Crystal	Space group	Case	Theory	Ionisation energy [eV]
rock-salt thallous bromide	Fm3̄m, No. 225	(001) surface, 10.2 Å film	PBE+rVV10L	5.50
Hf₃SSe₅	-	2D sheet	HSE06@PBE	6.88
GaTe	-	sheet	r2SCAN	5.50
InGaAlAs3	Imm2	(100) surface, 4.1 Å film	PBEsol	5.18